Q: What does DD-r2SCANH give for Sb substituting for N (site 6 of 8) in YScN2 in Pmm2 (1 in 16)?
A: The calculated widest gap in the density of states around EF is 0.621 eV and the calculated energy separation between the highest filled and lowest empty states is 0.621 eV.

Q: What does HSE06 give for a neutral vacancy on the nitrogen sublattice (site 4 of 6) in In3Ga5N8 in Cm, No. 8 (32-atom supercell)?
A: The calculated widest gap in the density of states around EF is 2.426 eV and the calculated energy separation between the highest filled and lowest empty states is 0.000 eV.

Q: What does r2SCAN give for a neutral vacancy on the yttrium sublattice (site 3 of 3) in LaY3O6 in R3, No. 146 (70-atom supercell)?
A: The calculated widest gap in the density of states around EF is 3.959 eV and the calculated energy separation between the highest filled and lowest empty states is 0.686 eV.

Q: What does LDA give for a neutral vacancy on the gallium sublattice (site 5 of 7) in Ga7P3As4 in R3m, No. 160 (42-atom supercell)?
A: The calculated widest gap in the density of states around EF is 0.574 eV and the calculated energy separation between the highest filled and lowest empty states is 0.000 eV.

Q: What does HSE06 give for AgFeI4 in I-4 (remark: not the ground state)?
A: The calculated widest gap in the density of states around EF is 1.668 eV, the calculated energy separation between the highest filled and lowest empty states is 1.668 eV and the maximum local spin moment is 3.809 μ_B.

Task: estimate the HSE06 result for Li2FeBr4 in Cmmm, No. 65.
Answer: calculated widest gap in the density of states around EF 3.739 eV, calculated energy separation between the highest filled and lowest empty states 3.739 eV and maximum local spin moment 3.689 μ_B

Task: estimate the EV93 result for a bromine-for-fluorine substitution (2-fold site) in SrYF5 in C2/c, No. 15 (substitution level 1/20).
Answer: calculated widest gap in the density of states around EF 6.653 eV and calculated energy separation between the highest filled and lowest empty states 6.653 eV

Task: estimate the LDA result for a silver-for-magnesium substitution in Cs2SrMgBi2 in P-4m2, No. 115 (substitution level 1/4).
Answer: calculated widest gap in the density of states around EF 0.408 eV and calculated energy separation between the highest filled and lowest empty states 0.000 eV

Q: What does r2SCAN give for CdZn2Se3 in P3m1, No. 156?
A: The calculated widest gap in the density of states around EF is 1.301 eV and the calculated energy separation between the highest filled and lowest empty states is 1.301 eV.

Q: What does PBEsol give for a neutral vacancy on the sulfur sublattice (site 4 of 6) in MgCdZn4S6 in P3m1, No. 156 (36-atom supercell)?
A: The calculated widest gap in the density of states around EF is 1.703 eV and the calculated energy separation between the highest filled and lowest empty states is 1.703 eV.

Q: What does RS-DDH give for Ru substituting for Ag in AgBC4N4 in P-43m (1 in 4)?
A: The calculated widest gap in the density of states around EF is 5.045 eV, the calculated energy separation between the highest filled and lowest empty states is 5.045 eV, the total magnetic moment per cell is 3 μ_B and the maximum local spin moment is 1.942 μ_B.

Task: estimate the r2SCAN result for Sb substituting for Mg (site 2 of 3) in Mg5Zn3O8 in P2/m (1 in 10) (remark: doubtful: a missing or small moment may come from starting with too little spin, or none).
Answer: calculated widest gap in the density of states around EF 1.642 eV and calculated energy separation between the highest filled and lowest empty states 0.000 eV